Computed values

An O atom (bonded to 1 Ga and 2 Zn; 3.65 Å from the defect) at an O vacancy holding two H (charge +2; as one H on metal and a hydroxyl; the missing O was bonded to 1 In, 1 Ga and 2 Zn; nearest metals Ga at 1.9 Å, Zn at 2.0 Å, In at 2.6 Å, Ga at 3.3 Å and Zn at 3.5 Å) in amorphous mixed oxide of indium, gallium and zinc in the atomic proportions 1:1:4 was studied in LAK on r2SCAN geometries (remark: such values missed their lab check; a learned potential made the glass; the structure isn't a minimum in HSE06), where its C_Q(¹⁷O) equals 4.36 MHz.

Within r2SCAN, an O atom (bonded to 3 In and 1 Ga; 2.75 Å from the defect) at an O vacancy (charge +2; the missing O was bonded to 2 In and 1 Ga; nearest metals Ga at 2.0 Å, In at 2.3 Å, In at 2.5 Å, Ga at 2.7 Å and In at 3.0 Å) in amorphous oxide of In and Ga in the atomic ratio 2:1 (remark: such values missed their lab check; a learned potential made the glass; the sign means little, as η is near 1) is found to have a C_Q(¹⁷O) of 2.61 MHz and an asymmetry parameter η of the electric field gradient tensor of 0.96.

Within HSE06 on r2SCAN geometries, an O atom (bonded to 2 In and 2 Ga at 1.86 to 2.33 Å) in amorphous mixed oxide of indium, gallium and zinc in the atomic proportions 3:1:1 (defect-free, quenched sample 5) (remark: such values missed their lab check; a learned potential made the glass) is found to have a C_Q(¹⁷O) of -3.19 MHz.

Within LAK on r2SCAN geometries, an O atom (bonded to 2 In and 1 Ga; 2.76 Å from the defect) at an O vacancy holding one H (charge -1; as H on metal; the missing O was bonded to 3 Ga; nearest metals Ga at 1.7 Å, Ga at 1.8 Å, Ga at 2.2 Å, In at 3.2 Å and Ga at 3.4 Å) in amorphous oxide of In and Ga in the atomic ratio 1:5 (remark: such values missed their lab check; a learned potential made the glass; metals trap two of the electrons, and in HSE06 such forms are almost never as stable as charge +1) is found to have a C_Q(¹⁷O) of 4.80 MHz.